Simulation summary

When KCmCl4 (P-1) is calculated with r²SCAN+rVV10, the convex hull distance ΔE_hull is 28 meV per atom, the atomisation energy per atom is 4.25 eV atom⁻¹, the D_calc is 4.26 g cm⁻³, the net magnetic moment is 0.00 μB per formula unit and the ΔE_f with SOC is -2.513 eV atom⁻¹.